Relaxed structures from a DFT study of these cases:
- an N dangling bond (backed by three Ga) with added F near the interface of Si3N4 on the polar faces of GaN
- an N dangling bond (backed by three Ga) near the interface of Si3N4 on the polar faces of GaN

They can include metastable forms and reference structures, such as a clean host or a free molecule. Learned potentials proposed many of the starting structures, and made any amorphous part.

A periodic cell (FGa75H20N146Si50), relaxed in r2SCAN:
292
Lattice="11.4786 0 0 -0.4415 11.4701 0 -0.2932 -0.2245 23.9293" pbc="T T T"
H 7.283 10.306 0.028
N 10.152 1.226 0.475
N 0.032 6.646 0.515
N 9.191 4.401 0.668
N 6.992 1.971 0.798
N 3.84 2.719 0.838
N 0.753 3.557 0.838
N 6.133 4.985 0.758
N 2.168 8.871 0.844
N 4.298 11.098 0.783
N 1.69 0.441 0.864
N 3.056 5.782 0.864
N 8.309 7.364 0.92
N 5.271 8.083 0.89
N 10.575 9.665 0.879
N 7.417 10.409 1.021
Ga 8.727 2.52 1.269
Ga 1.777 7.037 1.347
Ga 10.144 7.814 1.323
Ga 9.213 10.996 1.343
Ga 6.523 0.278 1.444
Ga 0.409 1.685 1.383
Ga 5.691 3.18 1.407
Ga 10.958 4.895 1.397
Ga 7.852 5.567 1.441
Ga 4.753 6.266 1.408
Ga 3.38 0.915 1.466
Ga 2.579 4.092 1.458
Ga 3.926 9.34 1.492
Ga 0.899 10.205 1.468
Ga 7.003 8.614 1.559
N 8.799 2.511 3.275
N 10.971 4.844 3.325
N 1.697 7.099 3.344
N 10.113 7.861 3.297
N 9.226 10.942 3.31
N 6.537 0.202 3.4
N 3.481 0.957 3.415
N 0.358 1.748 3.352
N 5.658 3.268 3.367
N 2.572 4.008 3.402
N 7.881 5.556 3.366
N 4.819 6.322 3.38
N 3.917 9.37 3.413
N 0.832 10.136 3.413
N 7.006 8.618 3.463
Ga 1.692 0.47 4.015
Ga 10.094 1.246 4.004
Ga 7.012 2.002 3.962
Ga 3.905 2.746 4.031
Ga 0.804 3.523 3.997
Ga 9.217 4.279 3.978
Ga 6.109 5.038 4.014
Ga 3.027 5.813 3.976
Ga -0.046 6.611 4.009
Ga 8.358 7.341 4.008
Ga 2.137 8.859 4.037
Ga 10.538 9.65 3.991
Ga 7.455 10.431 4.012
Ga 5.234 8.086 4.058
Ga 4.349 11.163 4.06
N 7.01 1.992 5.931
N 9.219 4.281 5.929
N 3.025 5.81 5.943
N 10.532 9.652 5.944
N 1.692 0.467 5.978
N 10.095 1.229 5.962
N 3.905 2.75 5.979
N 0.811 3.518 5.953
N 6.12 5.038 5.957
N -0.063 6.589 5.957
N 8.349 7.349 5.951
N 5.231 8.1 5.991
N 2.137 8.878 5.981
N 7.457 10.419 5.961
N 4.346 11.164 6.002
Ga 6.563 0.214 6.603
Ga 3.453 0.973 6.63
Ga 0.382 1.741 6.632
Ga 8.765 2.5 6.588
Ga 5.677 3.251 6.593
Ga 2.579 4.03 6.601
Ga 10.982 4.796 6.59
Ga 7.888 5.559 6.561
Ga 4.787 6.303 6.598
Ga 1.716 7.087 6.596
Ga 10.107 7.881 6.604
Ga 7.009 8.627 6.576
Ga 3.902 9.375 6.618
Ga 0.814 10.156 6.627
Ga 9.218 10.916 6.616
N 8.761 2.502 8.539
N 5.67 3.241 8.543
N 10.995 4.795 8.541
N 7.883 5.57 8.498
N 4.791 6.292 8.544
N 1.719 7.091 8.536
N 7.001 8.63 8.519
N 6.551 0.198 8.562
N 3.45 0.972 8.581
N 0.391 1.733 8.601
N 2.579 4.023 8.558
N 10.112 7.908 8.551
N 3.897 9.36 8.554
N 0.82 10.152 8.596
N 9.217 10.913 8.573
Ga 9.208 4.306 9.129
Ga -0.051 6.604 9.141
Ga 8.338 7.357 9.123
Ga 5.238 8.085 9.142
Ga 10.088 1.232 9.198
Ga 6.995 1.983 9.19
Ga 3.9 2.756 9.22
Ga 0.836 3.52 9.245
Ga 6.132 5.021 9.157
Ga 3.016 5.804 9.2
Ga 2.138 8.861 9.225
Ga 7.446 10.4 9.19
Ga 4.321 11.145 9.18
Ga 1.71 0.447 9.287
Ga 10.549 9.683 9.288
N 8.348 7.378 11.036
N 10.065 1.245 11.136
N 9.2 4.343 11.052
N 6.145 4.987 11.106
N 3.007 5.804 11.144
N -0.058 6.637 11.059
N 5.249 8.048 11.076
N 4.278 11.095 11.113
N 6.994 1.963 11.156
N 3.898 2.76 11.173
N 0.829 3.53 11.24
N 2.149 8.833 11.179
N 7.432 10.395 11.156
N 1.72 0.431 11.268
N 10.557 9.744 11.319
Ga 6.478 0.156 11.715
Ga 8.775 2.567 11.698
Ga 10.962 4.87 11.657
Ga 7.873 5.625 11.718
Ga 4.8 6.252 11.704
Ga 10.094 7.899 11.736
Ga 7.002 8.588 11.705
Ga 5.67 3.22 11.777
Ga 1.677 7.051 11.819
Ga 3.935 9.283 11.753
Ga 3.493 0.967 11.865
Ga 0.352 1.714 11.854
Ga 2.604 4.055 11.926
Ga 9.128 11.002 11.87
Ga 0.933 10.104 12.009
H 3.767 1.121 13.444
H 0.206 1.521 13.39
N 6.102 -0.013 13.544
N 8.946 2.948 13.549
N 10.793 5.198 13.587
N 8.083 5.773 13.633
N 5.015 6.097 13.598
N 9.998 7.819 13.632
N 6.987 8.278 13.593
N 1.401 7.12 13.74
N 4.062 8.674 13.74
N 2.947 4.277 13.798
N 9.025 -0.013 13.928
N 5.578 3.131 13.864
H -0.015 4.534 14.006
N 1.577 9.806 13.951
H 6.549 3.381 14.089
Si 9.15 4.569 14.083
H 4.265 9.61 14.125
Si 8.403 7.416 14.154
Si 5.499 7.604 14.192
Si -0.218 6.834 14.27
H 0.445 2.661 14.443
Si 4.554 4.646 14.355
Si 2.388 8.325 14.481
H 9.324 10.958 14.474
Si 5.597 1.321 14.57
Si 6.96 11.165 14.614
Si 8.833 1.708 14.708
N 0.549 3.393 15.151
Si 0.907 10.585 15.244
N 7.255 1.365 15.273
Si 2.17 3.907 15.268
N 1.528 0.794 15.49
N 9.202 4.319 15.749
N 10.677 10.636 15.659
N 3.361 2.733 15.84
N 4.652 0.449 15.895
N 10.1 1.824 15.9
N 5.694 7.64 15.9
N 8.47 7.846 15.862
N 6.591 10.163 15.923
N -0.392 6.782 16.017
N 4.704 4.825 16.085
Si -0.092 0.798 16.249
Si 10.611 3.45 16.174
N 2.803 8.03 16.167
Si 3.021 1.171 16.271
H 9.04 5.106 16.363
N 1.945 5.25 16.401
Si 7.037 8.576 16.441
Si 9.804 7.571 16.912
Si 4.375 7.919 16.896
N 1.29 10.017 16.89
Si 5.265 10.852 16.908
Si 4.529 3.334 16.976
H 6.426 2.063 17.07
Si 3.442 5.39 17.203
Si 0.495 5.755 17.168
Si -0.364 10.181 17.275
N 4.247 9.568 17.519
N 11.076 4.189 17.615
Si 2.509 9.153 17.614
N 5.683 2.349 17.713
H 6.842 6.014 17.794
N 2.584 1.351 17.918
N 10.287 8.926 17.939
N -0.139 0.31 17.985
N 9.418 6.428 18.112
N 4.077 6.689 18.094
N 6.839 0.107 18.165
N 3.488 3.991 18.193
N 7.078 8.754 18.152
H 2.076 0.592 18.344
N 0.604 6.757 18.586
Si 7.936 5.973 18.778
Si 2.654 2.73 18.932
Si 7.35 10.347 18.874
Si 10.064 3.9 19.044
Si 5.899 1.26 19.138
N 9.665 2.213 19.18
Si 10.338 0.671 19.341
H 8.656 2.182 19.282
N 8.35 4.406 19.335
N 2.123 8.848 19.336
Si 10.585 6.545 19.427
N 8.963 10.686 19.488
Si 10.09 9.308 19.647
Si 6.491 8.106 19.719
Si 4.262 6.263 19.818
N 4.961 -0.082 19.942
N 1.277 3.024 19.975
Si 1.578 7.26 19.985
N 3.789 2.286 20.125
N 10.922 4.978 20.075
N 5.418 4.878 20.161
N 2.582 5.837 20.248
N 7.459 6.812 20.229
N 9.804 7.805 20.313
N 4.882 7.914 20.274
N 6.63 9.743 20.313
N 6.399 2.459 20.356
Si 7.088 4.054 20.424
N 2.116 0.299 20.476
Si 1.117 4.689 20.634
Si 1.697 10.039 20.592
N -0.047 9.78 20.708
Si 3.757 0.717 20.784
Si 4.887 3.346 20.752
Si 4.753 9.715 20.797
Si 1.17 1.61 21.048
N 11.021 0.797 21.185
H -0.048 8.883 21.258
H -0.595 11.242 21.291
N 0.652 7.278 21.443
Si 8.639 7.339 21.475
N 3.109 9.87 21.684
Si 7.208 10.038 21.932
N 8.347 0.238 22.176
N 7.352 4.288 22.167
N 0.745 4.803 22.34
N 9.532 6.007 22.343
N 4.517 3.619 22.413
N 8.042 8.642 22.355
N 5.493 10.135 22.401
H 7.534 0.785 22.489
N 4.054 0.925 22.463
N 1.674 2.28 22.547
N 10.109 2.975 22.497
Si 9.752 1.225 22.582
H 5.48 6.11 22.554
Si -0.153 6.279 22.57
Si 8.965 4.387 22.814
Si 5.782 4.716 22.936
Si 3.429 2.397 23.046
Si 0.371 3.33 23.044
Si 4.024 10.817 22.958
F 10.535 9.539 23.364
H 7.947 7.332 23.84
H 5.022 7.917 23.8
H 1.897 8.678 23.75

A periodic cell (FGa75H20N146Si50), relaxed in r2SCAN:
292
Lattice="11.4786 0 0 -0.4415 11.4701 0 -0.2932 -0.2245 23.9293" pbc="T T T"
H 7.255 10.301 0.019
N 10.171 1.231 0.442
N 0.039 6.63 0.537
N 9.188 4.402 0.683
N 7 1.967 0.796
N 3.844 2.719 0.837
N 0.766 3.566 0.835
N 6.137 4.983 0.759
N 2.176 8.864 0.848
N 4.306 11.094 0.782
N 1.703 0.437 0.861
N 3.062 5.781 0.863
N 8.315 7.359 0.92
N 5.278 8.08 0.891
N 10.592 9.646 0.864
N 7.426 10.405 1.008
Ga 8.744 2.503 1.248
Ga 10.144 7.809 1.337
Ga 9.228 10.998 1.299
Ga 6.533 0.275 1.442
Ga 0.414 1.681 1.362
Ga 5.698 3.176 1.403
Ga 10.955 4.872 1.415
Ga 4.759 6.264 1.409
Ga 1.79 7.034 1.362
Ga 3.39 0.914 1.463
Ga 2.588 4.09 1.461
Ga 7.851 5.563 1.451
Ga 3.935 9.339 1.493
Ga 0.909 10.204 1.465
Ga 7.011 8.615 1.557
N 0.366 1.745 3.341
N 8.806 2.505 3.267
N 10.975 4.837 3.336
N 10.118 7.854 3.302
N 9.236 10.936 3.284
N 6.544 0.198 3.397
N 3.488 0.954 3.413
N 5.664 3.264 3.365
N 2.578 4.005 3.405
N 7.885 5.553 3.373
N 4.824 6.32 3.381
N 1.702 7.095 3.351
N 3.923 9.366 3.413
N 0.839 10.133 3.41
N 7.013 8.615 3.461
Ga 1.698 0.468 4.009
Ga 10.102 1.239 3.99
Ga 7.021 1.998 3.956
Ga 3.913 2.742 4.03
Ga 0.811 3.515 3.998
Ga 9.219 4.27 3.979
Ga 6.112 5.033 4.016
Ga 3.034 5.809 3.981
Ga -0.041 6.606 4.015
Ga 8.362 7.337 4.012
Ga 2.143 8.857 4.039
Ga 10.542 9.65 3.984
Ga 7.467 10.429 4.002
Ga 5.241 8.084 4.057
Ga 4.357 11.16 4.059
N 7.015 1.989 5.928
N 9.223 4.276 5.93
N 3.03 5.807 5.946
N 10.536 9.649 5.939
N 1.697 0.464 5.974
N 10.101 1.224 5.953
N 3.911 2.747 5.979
N 0.817 3.513 5.954
N 6.124 5.035 5.958
N -0.058 6.586 5.96
N 8.353 7.346 5.953
N 5.236 8.097 5.991
N 2.142 8.875 5.981
N 7.464 10.416 5.954
N 4.352 11.161 6.001
Ga 6.569 0.211 6.598
Ga 3.458 0.97 6.627
Ga 0.386 1.736 6.629
Ga 8.771 2.494 6.584
Ga 5.683 3.247 6.592
Ga 2.584 4.026 6.601
Ga 10.986 4.791 6.59
Ga 7.892 5.555 6.562
Ga 4.792 6.301 6.599
Ga 1.721 7.085 6.598
Ga 10.111 7.879 6.603
Ga 7.014 8.627 6.575
Ga 3.907 9.373 6.617
Ga 0.818 10.154 6.624
Ga 9.223 10.913 6.612
N 8.765 2.498 8.536
N 5.674 3.238 8.542
N 10.998 4.792 8.541
N 7.887 5.567 8.498
N 4.795 6.289 8.545
N 1.723 7.088 8.538
N 7.004 8.628 8.518
N 6.555 0.195 8.559
N 3.453 0.969 8.58
N 0.394 1.73 8.599
N 2.583 4.02 8.559
N 10.116 7.906 8.551
N 3.9 9.358 8.554
N 0.823 10.15 8.594
N 9.221 10.91 8.57
Ga 9.211 4.301 9.127
Ga -0.048 6.601 9.14
Ga 8.341 7.355 9.121
Ga 5.241 8.082 9.141
Ga 10.091 1.228 9.197
Ga 6.999 1.98 9.188
Ga 3.904 2.753 9.219
Ga 0.839 3.516 9.243
Ga 6.135 5.018 9.156
Ga 3.02 5.801 9.2
Ga 2.14 8.86 9.224
Ga 7.45 10.398 9.189
Ga 4.326 11.142 9.178
Ga 1.714 0.444 9.285
Ga 10.552 9.681 9.287
N 8.349 7.376 11.034
N 10.067 1.242 11.136
N 9.202 4.339 11.05
N 6.146 4.984 11.106
N 3.009 5.801 11.145
N -0.055 6.634 11.058
N 5.25 8.046 11.076
N 4.281 11.093 11.112
N 6.997 1.96 11.155
N 3.901 2.757 11.172
N 0.832 3.527 11.239
N 2.15 8.832 11.18
N 7.434 10.393 11.156
N 1.722 0.428 11.267
N 10.559 9.742 11.318
Ga 6.48 0.154 11.715
Ga 8.778 2.563 11.697
Ga 10.964 4.867 11.654
Ga 7.875 5.622 11.715
Ga 4.802 6.25 11.705
Ga 10.096 7.897 11.733
Ga 7.002 8.586 11.703
Ga 5.673 3.217 11.777
Ga 1.679 7.05 11.817
Ga 3.936 9.282 11.751
Ga 3.495 0.964 11.864
Ga 0.355 1.711 11.854
Ga 2.607 4.052 11.925
Ga 9.13 10.999 11.871
Ga 0.934 10.103 12.012
H 3.768 1.118 13.445
H 0.21 1.516 13.39
N 6.103 -0.014 13.545
N 8.947 2.946 13.549
N 10.795 5.195 13.585
N 8.083 5.771 13.63
N 5.014 6.095 13.6
N 9.998 7.816 13.629
N 6.984 8.276 13.591
N 1.403 7.121 13.738
N 4.06 8.675 13.741
N 2.95 4.27 13.799
N 9.027 -0.014 13.931
N 5.58 3.128 13.864
H -0.014 4.53 14.005
N 1.568 9.809 13.958
H 6.551 3.377 14.089
Si 9.151 4.567 14.08
Si 8.401 7.414 14.148
H 4.265 9.612 14.125
Si 5.497 7.604 14.193
Si -0.217 6.831 14.265
Si 4.556 4.642 14.355
H 0.447 2.65 14.451
Si 2.385 8.329 14.48
H 9.325 10.959 14.481
Si 5.595 1.318 14.572
Si 6.96 11.164 14.616
Si 8.834 1.707 14.709
N 0.549 3.392 15.149
N 7.255 1.364 15.275
Si 2.173 3.898 15.266
Si 0.892 10.588 15.251
N 1.516 0.795 15.504
N 9.203 4.319 15.747
N 10.667 10.631 15.675
N 3.364 2.727 15.845
N 4.653 0.446 15.9
N 10.095 1.826 15.906
N 5.693 7.638 15.903
N 8.467 7.848 15.854
N 6.589 10.162 15.924
N -0.389 6.779 16.013
N 4.706 4.821 16.086
Si 10.613 3.449 16.172
N 2.804 8.03 16.167
Si -0.108 0.792 16.281
Si 3.016 1.165 16.277
H 9.044 5.108 16.36
N 1.949 5.246 16.398
Si 7.037 8.576 16.441
Si 9.802 7.572 16.896
Si 4.375 7.915 16.9
N 1.286 10.015 16.893
Si 5.269 10.853 16.915
Si 4.534 3.329 16.979
H 6.419 2.049 17.063
Si 3.444 5.382 17.202
Si 0.495 5.742 17.155
Si -0.366 10.184 17.298
N 4.247 9.566 17.527
N 11.072 4.196 17.613
Si 2.51 9.155 17.6
N 5.691 2.348 17.718
H 6.815 6.015 17.804
N 2.589 1.341 17.926
N 10.297 8.901 17.936
N -0.149 0.302 18.001
N 9.395 6.421 18.086
N 4.064 6.685 18.1
N 6.85 0.108 18.169
N 3.491 3.989 18.196
N 7.081 8.753 18.152
H 2.043 0.6 18.339
H 8.744 2.121 18.649
N 0.595 6.738 18.591
Si 7.919 5.967 18.775
Si 2.665 2.72 18.936
Si 7.364 10.347 18.88
Si 10.058 3.87 19.05
Si 5.91 1.261 19.149
N 9.643 2.188 19.12
N 8.35 4.405 19.325
N 2.111 8.837 19.331
Si 10.361 0.666 19.419
Si 10.555 6.504 19.38
N 8.971 10.657 19.502
Si 10.099 9.28 19.637
Si 6.496 8.108 19.72
Si 4.272 6.263 19.825
N 4.969 -0.076 19.949
Si 1.6 7.258 19.939
N 1.29 3.016 19.963
N 3.803 2.292 20.124
N 10.92 4.965 20.075
N 5.423 4.886 20.165
N 7.484 6.828 20.226
N 2.559 5.847 20.268
N 9.873 7.763 20.326
N 4.887 7.909 20.275
N 6.626 9.743 20.312
N 6.395 2.459 20.368
Si 7.111 4.025 20.43
N 2.137 0.31 20.507
Si 1.118 4.643 20.61
N -0.029 9.878 20.56
Si 1.71 10.054 20.573
Si 3.769 0.73 20.796
Si 4.892 3.355 20.755
Si 4.768 9.724 20.801
N 10.985 0.921 21.133
Si 1.123 1.585 21.053
H -0.399 10.649 21.127
Si 8.662 7.341 21.47
N 0.697 7.358 21.549
H 0.163 8.227 21.526
N 3.125 9.868 21.675
Si 7.233 10.056 21.922
N 8.367 0.245 22.161
N 7.363 4.29 22.17
N 0.768 4.822 22.32
N 8.08 8.658 22.333
N 4.516 3.629 22.414
N 9.542 6.01 22.361
N 5.511 10.139 22.404
H 7.568 0.789 22.51
N 4.07 0.932 22.474
Si 9.805 1.233 22.493
N 1.67 2.291 22.538
N 10.118 3.016 22.521
H 5.494 6.115 22.557
Si -0.168 6.236 22.638
Si 8.97 4.382 22.831
Si 5.787 4.718 22.936
Si 3.425 2.4 23.044
Si 0.376 3.344 23.039
Si 4.038 10.819 22.957
F 10.588 9.467 23.35
H 7.956 7.319 23.839
H 5.027 7.915 23.801
H 1.911 8.668 23.754

A periodic cell (FGa75H20N146Si50), relaxed in HSE06:
292
Lattice="11.4786 0 0 -0.4415 11.4701 0 -0.2932 -0.2245 23.9293" pbc="T T T"
H 7.269 10.299 0.023
N 10.172 1.233 0.446
N 0.035 6.633 0.533
N 9.188 4.405 0.682
N 7.001 1.968 0.817
N 3.845 2.721 0.836
N 0.766 3.568 0.833
N 6.137 4.986 0.757
N 4.308 11.092 0.778
N 1.702 0.439 0.885
N 3.061 5.783 0.885
N 8.317 7.365 0.924
N 5.278 8.082 0.901
N 2.174 8.867 0.858
N 10.592 9.651 0.859
N 7.429 10.405 1.011
Ga 8.745 2.506 1.252
Ga 10.145 7.814 1.345
Ga 9.229 11.001 1.311
Ga 6.535 0.273 1.445
Ga 0.414 1.686 1.366
Ga 5.698 3.179 1.405
Ga 10.956 4.874 1.411
Ga 7.851 5.568 1.448
Ga 4.761 6.265 1.415
Ga 1.786 7.036 1.366
Ga 3.394 0.915 1.463
Ga 2.587 4.088 1.464
Ga 3.934 9.34 1.498
Ga 0.906 10.205 1.478
Ga 7.012 8.617 1.564
N 0.364 1.748 3.346
N 8.808 2.508 3.271
N 10.975 4.84 3.334
N 10.118 7.856 3.308
N 9.236 10.938 3.293
N 6.544 0.198 3.4
N 3.49 0.955 3.415
N 5.663 3.267 3.368
N 2.577 4.005 3.408
N 7.885 5.555 3.373
N 4.825 6.321 3.386
N 1.7 7.096 3.356
N 3.922 9.368 3.418
N 0.836 10.133 3.42
N 7.014 8.617 3.467
Ga 1.698 0.471 4.008
Ga 10.102 1.241 3.995
Ga 7.021 2 3.954
Ga 3.913 2.743 4.032
Ga 0.81 3.518 4
Ga 9.219 4.273 3.98
Ga 6.113 5.035 4.019
Ga 3.033 5.81 3.98
Ga -0.042 6.606 4.018
Ga 8.362 7.338 4.016
Ga 2.143 8.858 4.043
Ga 10.541 9.651 3.992
Ga 7.467 10.431 4.008
Ga 5.241 8.086 4.061
Ga 4.357 11.162 4.062
N 7.014 1.989 5.928
N 9.222 4.278 5.932
N 3.029 5.808 5.947
N 10.535 9.65 5.946
N 1.697 0.465 5.975
N 10.1 1.225 5.958
N 3.91 2.747 5.981
N 0.815 3.515 5.956
N 6.124 5.036 5.961
N -0.059 6.586 5.964
N 8.353 7.346 5.957
N 5.236 8.098 5.995
N 2.142 8.875 5.985
N 7.463 10.417 5.959
N 4.352 11.162 6.005
Ga 6.569 0.212 6.601
Ga 3.458 0.97 6.629
Ga 0.386 1.737 6.629
Ga 8.769 2.495 6.585
Ga 5.682 3.247 6.592
Ga 2.584 4.027 6.601
Ga 10.985 4.792 6.593
Ga 7.892 5.555 6.565
Ga 4.791 6.301 6.601
Ga 1.72 7.084 6.6
Ga 10.11 7.879 6.607
Ga 7.013 8.627 6.579
Ga 3.906 9.373 6.62
Ga 0.818 10.155 6.626
Ga 9.222 10.914 6.617
N 8.764 2.498 8.537
N 5.673 3.238 8.543
N 10.997 4.792 8.544
N 7.886 5.566 8.501
N 4.794 6.289 8.547
N 1.722 7.088 8.54
N 7.003 8.628 8.522
N 6.555 0.196 8.562
N 3.454 0.968 8.582
N 0.393 1.73 8.599
N 2.583 4.02 8.559
N 10.114 7.905 8.555
N 3.899 9.357 8.557
N 0.822 10.149 8.595
N 9.22 10.91 8.575
Ga 9.21 4.301 9.129
Ga -0.049 6.601 9.143
Ga 8.339 7.355 9.124
Ga 5.24 8.081 9.144
Ga 10.091 1.229 9.197
Ga 6.998 1.98 9.19
Ga 3.904 2.753 9.219
Ga 0.839 3.517 9.242
Ga 6.134 5.018 9.159
Ga 3.019 5.8 9.203
Ga 2.139 8.859 9.224
Ga 7.448 10.398 9.193
Ga 4.326 11.142 9.181
Ga 1.712 0.443 9.283
Ga 10.551 9.68 9.288
N 8.347 7.375 11.038
N 10.066 1.242 11.136
N 9.202 4.338 11.053
N 6.146 4.982 11.109
N 3.008 5.802 11.147
N -0.058 6.633 11.061
N 5.249 8.043 11.08
N 4.284 11.089 11.116
N 6.996 1.961 11.156
N 3.9 2.757 11.173
N 0.832 3.529 11.237
N 2.148 8.831 11.181
N 7.432 10.393 11.162
N 1.721 0.425 11.261
N 10.556 9.741 11.32
Ga 6.48 0.157 11.72
Ga 8.777 2.563 11.699
Ga 10.964 4.866 11.655
Ga 7.875 5.62 11.716
Ga 4.801 6.247 11.709
Ga 10.093 7.895 11.736
Ga 7.001 8.583 11.707
Ga 0.357 1.711 11.846
Ga 5.67 3.215 11.778
Ga 1.676 7.051 11.819
Ga 3.934 9.277 11.751
Ga 3.493 0.961 11.861
Ga 2.608 4.052 11.925
Ga 9.13 11 11.867
Ga 0.932 10.103 12.01
H 3.743 1.111 13.445
H 0.215 1.516 13.389
N 8.947 2.946 13.55
N 6.108 0.009 13.553
N 10.797 5.192 13.587
N 8.086 5.766 13.631
N 5.017 6.086 13.604
N 9.992 7.808 13.631
N 6.98 8.267 13.595
N 1.395 7.127 13.74
N 4.056 8.668 13.742
N 2.947 4.274 13.802
N 9.026 -0.005 13.939
N 5.575 3.124 13.875
H -0.016 4.529 14.01
N 1.565 9.81 13.96
H 6.544 3.378 14.096
Si 9.157 4.566 14.079
H 4.263 9.6 14.128
Si 8.397 7.406 14.151
Si 5.493 7.596 14.194
Si -0.223 6.829 14.265
Si 4.549 4.637 14.363
H 0.456 2.648 14.465
Si 2.38 8.332 14.482
H 9.322 10.971 14.49
Si 5.608 1.332 14.588
Si 6.96 11.177 14.624
Si 8.841 1.712 14.714
N 0.555 3.394 15.157
N 7.262 1.371 15.289
Si 2.175 3.907 15.274
Si 0.896 10.59 15.256
N 1.522 0.797 15.511
N 9.208 4.317 15.744
N 10.673 10.64 15.677
N 3.364 2.736 15.847
N 4.658 0.462 15.903
N 10.105 1.831 15.907
N 5.69 7.64 15.904
N 8.462 7.846 15.856
N 6.587 10.168 15.925
N -0.396 6.777 16.013
N 4.696 4.825 16.092
Si 10.617 3.453 16.172
N 2.803 8.034 16.169
Si -0.099 0.796 16.284
Si 3.021 1.174 16.281
H 9.047 5.103 16.357
N 1.942 5.25 16.406
Si 7.033 8.58 16.437
Si 9.8 7.572 16.896
Si 4.375 7.921 16.9
N 1.285 10.017 16.893
Si 5.269 10.86 16.916
Si 4.526 3.334 16.986
H 6.406 2.045 17.068
Si 3.437 5.388 17.206
Si 0.484 5.744 17.158
Si -0.366 10.188 17.298
N 4.242 9.572 17.518
N 11.066 4.206 17.614
Si 2.51 9.156 17.595
N 5.679 2.347 17.72
H 6.814 6.024 17.809
N 2.587 1.352 17.926
N 10.294 8.904 17.93
N -0.147 0.304 18.001
N 9.398 6.423 18.089
N 4.06 6.692 18.101
N 7.076 8.761 18.15
N 6.837 0.114 18.171
N 3.491 3.997 18.205
H 2.041 0.611 18.336
N 0.59 6.744 18.589
H 8.74 2.133 18.68
Si 7.922 5.973 18.777
Si 2.669 2.723 18.942
Si 7.358 10.354 18.875
Si 10.059 3.881 19.05
N 9.653 2.198 19.119
Si 5.894 1.269 19.151
N 8.351 4.412 19.331
N 2.113 8.838 19.326
Si 10.364 0.672 19.42
Si 10.556 6.512 19.383
N 8.968 10.664 19.493
Si 10.095 9.287 19.627
Si 6.494 8.114 19.716
Si 4.269 6.27 19.822
Si 1.596 7.26 19.931
N 4.969 -0.074 19.951
N 1.296 3.025 19.969
N 3.811 2.286 20.123
N 10.924 4.972 20.076
N 5.42 4.894 20.176
N 7.481 6.832 20.224
N 2.556 5.855 20.265
N 9.867 7.773 20.324
N 4.887 7.917 20.269
N 6.625 9.748 20.308
N 6.394 2.471 20.363
Si 7.106 4.039 20.432
N 2.134 0.315 20.502
N -0.028 9.885 20.543
Si 1.119 4.654 20.61
Si 1.711 10.058 20.561
Si 3.766 0.724 20.799
Si 4.893 3.355 20.757
Si 4.769 9.732 20.795
N 10.988 0.925 21.136
Si 1.126 1.593 21.052
H -0.395 10.657 21.108
Si 8.656 7.345 21.465
N 0.684 7.355 21.532
H 0.145 8.219 21.5
N 3.127 9.883 21.662
Si 7.232 10.056 21.916
N 8.374 0.239 22.167
N 7.362 4.294 22.17
N 0.765 4.825 22.32
N 8.069 8.655 22.33
N 4.517 3.626 22.415
N 9.538 6.012 22.357
N 5.511 10.143 22.396
H 7.573 0.786 22.499
N 4.065 0.932 22.476
Si 9.81 1.233 22.5
N 1.67 2.295 22.539
N 10.118 3.016 22.526
H 5.487 6.113 22.558
Si -0.177 6.235 22.631
Si 8.969 4.384 22.832
Si 5.786 4.717 22.933
Si 3.423 2.402 23.043
Si 0.374 3.346 23.038
Si 4.04 10.822 22.952
F 10.561 9.474 23.375
H 7.963 7.328 23.845
H 5.029 7.915 23.812
H 1.907 8.674 23.767
